First-principles data

| compound | space group | system | functional | remark | result |
|---|---|---|---|---|---|
| gaseous MoF3(NH2)⁺ | - | doublet, cation of: amidotrifluoromolybdenum | ωB97X-D3(BJ) | - | Hirshfeld charge on Mo 1.22 e; net charge on each F atom from Hirshfeld population analysis -0.14 e; Hirshfeld partial charge on the amido ligand 0.18 e; unpaired spin population on molybdenum from Hirshfeld analysis 0.83; lowest Hirshfeld spin population (N_α − N_β) on one F atom 0.03; maximum Hirshfeld spin population ρ_s(F) 0.09 |
| amorphous 1:3:2 indium-gallium-zinc oxide | - | O atom (bonded to 4 Zn at 1.93 to 2.00 Å), defect-free, quenched sample 7 | LAK on r²SCAN geometries | such values missed their lab check; a learned potential made the glass | NQCC C_Q for ¹⁷O -1.75 MHz |
| Pd(110) substrate with a pseudomorphic W coating | - | - | r²SCAN+rVV10 | this method missed its lab check on wetting; the slab's magnetism may be an artefact | ΔE_f (ML 2) per atom vs. unstrained bulk metal 0.22 eV; energy of the substrate-capped first monolayer relative to the uncapped overlayer, per film atom -1.19 eV |
| SnO2:F (P42/mnm, 1.56% of O sites, [F] = 8.6×10²⁰ cm⁻³) | - | periodic array of neutral dopants, at the undoped r2SCAN lattice, no spin-orbit coupling | TASK on r²SCAN geometries | the same calculation in HSE06 missed its lab check | absorption-edge blueshift of the pristine host in the rigid-band approximation (RBA) at equivalent electron doping 1.202 eV; optical mass for the same number of electrons added to the frozen bands of the undoped host 0.388 m0; unscreened plasma energy of the undoped host in the rigid-band approximation at the same electron concentration 1.75 eV |
| clean (100) surface of TiN | - | reaction [C2H6N]* + Ru(C6H6)(chd) → [C2H6N]Ru(C6H6)* + chd (Ru(C6H6)(chd) = (benzene)(1,3-cyclohexadiene)ruthenium) at a full inhibitor layer of bis(dimethylamino)dimethylsilane (bound by SiMe2(NMe2)2 → SiC4H12N* + C2H6N*; 1.1 per nm²), 1.78 nm² cell | optB88-vdW//r²SCAN+rVV10 | not checked against measurements; from a constrained structure, not a true saddle; the true top may be higher | transition-state energy relative to the separated reactants 1.71 eV |
| GaN | P63mc | wurtzite structure, under a constant hydrostatic pressure of 4 GPa, in tension along [2-1-10], other stresses relaxed, stress and strain counted from the hydrostatic state | r²SCAN | not checked against measurements | ideal strength in tension (first peak of the true stress vs. strain curve) 39.5 GPa; ε_eng at peak tensile stress 23.8 % |
| Al | Fm-3m | in shear on (111) along [1-10], other stresses relaxed | r²SCAN | - | energy increase ΔE relative to the unsheared crystal at 1.4% shear strain 0.4 meV per atom; energy increase ΔE relative to the unsheared crystal at 3.5% shear strain 2.5 meV per atom; energy increase ΔE relative to the unsheared crystal at 7% shear strain 9.8 meV per atom; energy increase ΔE relative to the unsheared crystal at 10.5% shear strain 21.3 meV per atom; energy increase ΔE relative to the unsheared crystal at 14% shear strain 35.5 meV per atom |
| Si3N4 | P6_3/m | mode I cleavage on (11-20), β-Si3N4-type structure, a cut that shares one atomic plane's atoms between the two sides, with N outermost on both sides | r²SCAN | this cut was chosen for its relaxed work, and a flat one may break fewer bonds | normal traction T_n at rigid opening δ = 1.4 Å 27.6 GPa; normal traction T_n at rigid opening δ = 1.9 Å 10.7 GPa; normal traction T_n at rigid opening δ = 2.6 Å 2.97 GPa; normal traction T_n at rigid opening δ = 3.6 Å 0.52 GPa |
| IrSi(011) surface reaction cyclo[C(CH2CH3)(SiH)CHCHCHCH]* → cyclo[C(CH2CH3)(Si)CHCHCHCH]* + H* (silicon termination, unit cell with b < a < c) | - | - | rev-vdW-DF2 | not checked against measurements | reaction energy with each species adsorbed separately 0.16 eV |
| amorphous InGaZnO4 of low density (5.24 g/cm³) | - | O atom (neighbours Ga at 1.88 Å (which has 4 O), Ga at 1.92 Å (5 O), In at 2.11 Å (4 O); 3.41 Å from the defect) at an O vacancy (charge 0; the missing O was bonded to 2 In and 2 Zn; nearest metals In at 1.8 Å, In at 2.2 Å, Zn at 2.5 Å and Zn at 2.6 Å), 1 eV broadening, energy scale calibrated to ZnO's measured peak | r²SCAN with half a core hole | such values missed their lab check; a learned potential made the glass | rising-edge energy at 0.25 Mb in the O K-edge absorption spectrum 530.82 eV; absorption-weighted mean photon energy ⟨E⟩ at the O K edge from 528 to 548 eV 539.07 eV; energy of the 1st of 4 peaks in the oxygen K-edge X-ray absorption spectrum 532.0 eV; O K-edge XAS peak position (peak 2 of 4) 535.5 eV; E_peak (O K-edge absorption, peak 3 of 4) 537.6 eV; energy position of peak 4 of 4 in the O K-edge X-ray absorption near-edge structure 543.8 eV |
| amorphous 10:1:1 indium-gallium-zinc oxide | - | O atom (bonded to 3 In and 1 Ga at 1.84 to 2.32 Å) (the higher in coupling of 2 such), defect-free, quenched sample 1 | HSE06 on r²SCAN geometries | such values missed their lab check; a learned potential made the glass | NQCC C_Q for ¹⁷O -1.89 MHz |
| dissociation of CF3CH2CHF2 into CF3CH2CHF and F in the gas phase | - | parent molecule: 1,1,1,3,3-pentafluoropropane | B2GP-PLYP-D3(BJ)//ωB97X-D3(BJ) | not checked against measurements | D_0 4.99 eV |
| diamond cubic Si | Fd-3m | interstitial F next to interstitial F, in its lowest form at each charge | HSE06 | - | relaxation volume of the defect with charge 0 14.6 Å³; minimum dE_f/dε over defect orientations for biaxial tensile strain in the (001) plane, charge state 0 -238 meV/%; (dE_f/dε_∥)_max over orientations, (001) biaxial strain, tension positive, q = 0 -49 meV/%; strain derivative of the defect formation energy for uniaxial stress along [110] (tensile strain positive), charge state 0, minimum over defect orientations -226 meV/%; dE_f/dε for uniaxial stress ∥ [110] (ε > 0 in tension, q = 0, max. over orientations) 3 meV/% |
| diamond-cubic Ge | Fd-3m | Ag on Ge's site, net spin 1 μB at charge -2 and 0 μB at charge -3 | HISS | such values missed their lab check | lattice relaxation energy in charge state -2, starting from the relaxed structure of charge state -3 0.11 eV; Huang–Rhys S of the final charge state -2 after a vertical transition at the geometry of charge state -3 8.6; effective phonon frequency ħΩ for charge state -2 in the -2/-3 configuration coordinate diagram 12 meV; lattice relaxation energy in charge state -3, starting from the relaxed structure of charge state -2 0.11 eV; Huang–Rhys S of the final charge state -3 after a vertical transition at the geometry of charge state -2 8.8; effective phonon frequency ħΩ for charge state -3 in the -2/-3 configuration coordinate diagram 12 meV |
| gaseous Mo(NH3)⁻ | - | sextet, anion of: amminemolybdenum | B2GP-PLYP-D3(BJ)//ωB97X-D3(BJ) | spin-contaminated; the ion is at best metastable | electronic energy of the octet relative to the sextet 0.33 eV |
| β-Ga2O3 | - | antimony substitutional on gallium (Sb_Ga), octahedral Ga site, charge +2, no free-carrier scattering, 1e20 defects/cm³, averaged over directions | r²SCAN + T-matrix and Boltzmann transport | this method missed its lab check on dopants that give free carriers; the defect's scattering is probably a little low | lattice thermal conductivity at 300 K with a boundary scattering length of 20 nm 5.64 W/mK; lattice thermal conductivity at 300 K with a boundary scattering length of 100 nm 9.13 W/mK; lattice thermal conductivity at 300 K with a boundary scattering length of 1000 nm 13.9 W/mK |
| W(110) (clean surface) | - | inhibitor layer of pyrrole (bound by pyrrole → C4H4N* + ½ H2), 1.48 nm² cell | rev-vdW-DF2//r²SCAN+rVV10 | r2SCAN+rVV10 missed its lab check on layers' densities and losses | differential adsorption reaction energy per molecule, 0 → 0.7 molecules/nm² (negative = exothermic) -1.82 eV; differential adsorption reaction energy per molecule, 0.7 → 1.3 molecules/nm² (negative = exothermic) -1.82 eV; differential adsorption reaction energy per molecule, 1.3 → 2 molecules/nm² (negative = exothermic) -1.69 eV; differential adsorption reaction energy per molecule, 2 → 2.7 molecules/nm² (negative = exothermic) -1.64 eV; differential adsorption reaction energy per molecule, 2.7 → 3.4 molecules/nm² (negative = exothermic) -0.47 eV; differential adsorption reaction energy per molecule, 3.4 → 4 molecules/nm² (negative = exothermic) -0.50 eV |
| one Cu atom on free-standing monolayer h-BN with a single B vacancy whose 3 rim atoms are replaced by O | - | - | HSE06+rVV10 on r²SCAN+rVV10 geometries | the same calculation in r2SCAN+rVV10 missed its lab check | E_ads at the most favorable site, referenced to the isolated atom, positive for binding 0.28 eV; saddle-point energy for passing through, measured from the free-atom limit 2.27 eV; energy at the most stable site relative to an adatom on the pristine sheet -0.02 eV; energy of the penetration transition state referenced to the adatom on the pristine sheet 2.52 eV |
| dissociation of SnHBr into SnBr and H in the gas phase | - | - | PBE0-D3(BJ)//ωB97X-D3(BJ) | not checked against measurements | D_0 2.40 eV |
| a-Al2O3 surface covered with fluorine at 7.2 atoms/nm² | - | reaction SiMe3(NMe2) → SiMe3* + NMe2* (SiMe3(NMe2) = (dimethylamino)trimethylsilane), 1.11 nm² cell, gas at 10 Pa | transition-state theory on optB88-vdW//r²SCAN+rVV10 | r2SCAN+rVV10 missed its lab check on sticking probabilities; a product has no bond to the surface, and might desorb; one patch of a glass that a learned potential made; the product can fall back, so it assumes a further step that takes 1 s; the slab has a lower form; with estimated vibrations | log10(net TOF / s⁻¹) at 150 °C, without competing reactions -12.2; log10(net TOF / s⁻¹) at 250 °C, without competing reactions -8.8; log10(net TOF / s⁻¹) at 350 °C, without competing reactions -7.9; log10(net TOF / s⁻¹) at 450 °C, without competing reactions -8.8 |
| amorphous SiO2 with 4.1 OH per nm² | - | band of the Si-O stretch of OH bonded to Si (mixed with the motion of the slab's own bonds; 3 modes per cell) at the reacting site before the step O-H* + SiH3(NiPr2) → O-SiH3* + HNiPr2, 1.5 nm² cell | rev-vdW-DF2 | such values missed their lab check in r2SCAN+rVV10; one small patch, and a learned potential made the glass | intensity-weighted average harmonic wavenumber 935 cm⁻¹ |
| Si(001)-(2×1):Cl with a single Ge atom directly beneath the reaction site | - | reaction SiCl2(g) + Cl* → SiCl3* (insertion in a surface bond) at a surface Si atom, 2.36 nm² cell | transition-state theory on r²SCAN+rVV10 | not checked against measurements | log10(rate/s⁻¹) per free site from the gas at 1 Torr, 400 °C 0.3; log10(rate/s⁻¹) per free site from the gas at 1 Torr, 600 °C 0.6; log10(rate/s⁻¹) per free site from the gas at 1 Torr, 800 °C 0.8; log10(rate/s⁻¹) per free site from the gas at 1 Torr, 1000 °C 0.9; log10 of the rate coefficient in s⁻¹ for crossing the barrier out of the adsorbed state at 400 °C 9.2; log10 of the rate coefficient in s⁻¹ for crossing the barrier out of the adsorbed state at 600 °C 9.7 |
| V_O defect in the interface region of a-ZrO2 on a-Al2O3 | - | 0.1 Å into the amorphous Al2O3 from interface 1, at a site bonded to 1 Al + 2 Zr | TASK | one site in one model; a metastable level in HSE06; the glass itself may hold the carrier; a nearby site is lower; a lower state of another sort isn't counted; the same calculation in HSE06 missed its lab check | (0/-1) charge transition level above the VBM of amorphous ZrO2 4.07 eV |
| hydroxylated monoclinic HfO2(-111), with 2.3 terminal OH and 2.3 bridging OH per nm² | - | band of the Si-O stretch of O bonded to two Hf and Si (mixed with the skeletal bend at Si bonded to three C and O; one mode per cell) at the reacting site after the step O-H* + SiMe3(NMe2) → O-SiMe3* + HNMe2, 1.3 nm² cell | rev-vdW-DF2 | not checked against measurements; the product may have lower forms | surface-normal component of the infrared intensity per cell 180 km/mol |
| amorphous In-Ga-Zn oxide (In:Ga:Zn = 5:1:3) | - | In atom (with a share of the trapped electrons; neighbours O at 2.14, 2.18 and 2.20 Å; nearest metal In at 2.84 Å; 4.04 Å from the defect) at interstitial H (charge -1; as a hydroxyl; nearest metals Zn at 2.5 Å, Zn at 2.6 Å, Zn at 2.6 Å, In at 2.9 Å and In at 2.9 Å) | LAK on r²SCAN geometries | such values missed their lab check, which had only other elements; a learned potential made the glass; metals trap two of the electrons, and in HSE06 such forms are almost never as stable as charge +1; includes a lasting rearrangement of the glass | ¹¹⁵In quadrupole coupling C_Q (eQV_zz/h) 320 MHz; η_Q 0.61 |
| gaseous RuMe4 | - | name: tetramethylruthenium | r²SCAN-D4//ωB97X-D3(BJ) | not checked against measurements | ionisation energy (vertical) 7.25 eV; adiabatic ionisation energy 7.17 eV; EA_ad 0.14 eV; VDE (anion) 1.28 eV |
| Cu(111) (clean) vs. a-HfO2 (6.7 OH nm⁻²) | - | initial uptake of methoxo(methyl)bis(methylcyclopentadienyl)hafnium after the inhibitor pyridine (100 Pa; a full layer wherever it stays), precursor at 10 Pa | transition-state theory on rev-vdW-DF2//r²SCAN+rVV10 (no better than guessing on published processes) | this method missed its lab check on sticking probabilities; first steps on ideal surfaces, not a film's selectivity; one patch of a glass that a learned potential made; the limits are for a further step that takes 1 s or no time; this approach missed its lab check on selectivity; uptake on Cu(111) may be too low; uptake on HfO2 may be too low | lower bound on log10 of the ratio of uptake rates, Cu(111) to HfO2, at 150 °C -7.8; lower bound on log10 of the ratio of uptake rates, Cu(111) to HfO2, at 250 °C -6.5; lower bound on log10 of the ratio of uptake rates, Cu(111) to HfO2, at 350 °C -5.3; upper limit of the common logarithm of the uptake rate on Cu(111) divided by that on HfO2, 150 °C 0.4; upper limit of the common logarithm of the uptake rate on Cu(111) divided by that on HfO2, 250 °C 0.2; upper limit of the common logarithm of the uptake rate on Cu(111) divided by that on HfO2, 350 °C 0.3 |
| graphite (0001) substrate | - | one impact of a neutral 56 eV Ar atom, incident along the normal, aimed at a point 0.1 Å from the highest C atom, on a line that passes 0.10 Å from C at the top and 1.36 Å from C at the top, slab at 0 K, at the moment of the greatest force on the projectile | r²SCAN | not checked against measurements; one trajectory, not a mean | P.E. w.r.t. the resting slab and a non-interacting projectile 24.08 eV |
| Mg-doped ZnO in the planar-constrained layered hexagonal phase (25% overall cation substitution, dopants only in every other (0001) plane) | - | stress-free, Zn36Mg12O48 cell | LDA | not checked against measurements | a 3.403 angstrom; c-axis lattice parameter 4.313 angstrom |
| C vacancy in a stack of monoclinic HfO2(001) between Ti3AlC(001) electrodes | - | 2.0 Å inside the electrode from interface 1, at a site bonded to 6 Ti, 7.5×10¹³ per cm² | PBEsol | one site in one model; the oxide holds a little charge at the Fermi level; only its sign was checked against measurements | electron Schottky barrier shift (positive if the effective work function rises) 0.01 eV |
| F⁻-mediated Si–N bond scission in aqueous solution at a Si(OH)-NH vertex of the Si4(NH)6 cage (silicon nitride cluster model, H on the other vertices) | - | 3 further explicit waters, etchant at 1 mol/L, an alternative to the lowest path found, associative path | PBE0-D3(BJ)/SMD//B3LYP-D4 | this method missed its lab check; ωB97M-V's Si-N barriers are far below those from measured etch rates | free energy of activation ΔG_act (25 °C, max. rise from reactants or any prior minimum) 47.7 kJ/mol |
| reaction between SiF2(OSiH3)2 and H3PO4 in aqueous solution giving SiF2(OSiH3)(OP(O)(OH)2) and SiH3(OH) | - | undissociated molecules at 1 mol/L in pure water, no explicit solvent | ωB97M-V/C-PCM//B3LYP-D4 | checked against only a few measurements | free-energy change ΔG from reactants to products at 25 °C 24.5 kJ/mol |